Simulation summary

crystal & space group & system & theory & result \\
\hline
NaGdCu2P2 (sodium gadolinium copper phosphide) & P-3m1, trigonal & - & DFT-r2SCAN & formation energy -0.83 eV per atom \\
potassium hexafluorotitanate & P-3m1, trigonal & - & DFT-r2SCAN & hole self-trapping energy 1.88 eV; depth of the self-trapped hole's level 4.26 eV; hole hopping barrier 0.03 eV \\
SiC: 4H-SiC with 1 N and 1 H added, structure 9fb516 & - & - & DFT-r2SCAN & energy from the start -3.07 eV \\
LaNi4B (lanthanum nickel boride) & P6/mmm, hexagonal & - & DFT-r2SCAN & density 8.26 g/cm³; energy above competing phases -2 meV/atom; cohesive energy 5.17 eV/atom; states at Fermi level 0.40 per eV per atom \\
ordered W0.25Mo1.75N3 & C2, monoclinic & (100) surface & DFT-r2SCAN & work function 4.46 eV \\
NbNiSi (niobium nickel silicide) & Pnma, orthorhombic & - & DFT-r2SCAN & formation energy -0.76 eV per atom \\
intermetallic ZrAgAu & Cmcm, orthorhombic & - & r²SCAN+rVV10 & volume 18.6 Å³ per atom \\
Ge(111)–CN (ε = +0.7%) & - & - & our DFT code (LDA) & grafting energy 0.276 eV per site; ionisation potential 8.81 eV; electron affinity 8.81 eV \\
Pd8P (palladium phosphide) & Pnma, orthorhombic & (012) surface & DFT-r2SCAN & work function 5.01 eV \\
CuInSe2 doped to 10^18 cm⁻³ with cadmium and prepared at a growth temperature of 600 °C, a copper share of 0.8 and an anion share of 1 & - & - & VASP (PBEsol with hybrid band edges) & log10 of the holes per cm³ 17.07; log10 of the compensating charge per cm³ 20.41; supersaturation -0.637 eV \\
La2GdAcO6 (lanthanum gadolinium actinium oxide) & Pm, monoclinic & - & DFT-r2SCAN & formation energy -3.65 eV per atom \\
bismuth triiodide & Cmcm, orthorhombic & - & DD-r²SCANH with spin-orbit coupling & excess of the least direct gap over the band gap by DD-r2SCANH 0.22 eV \\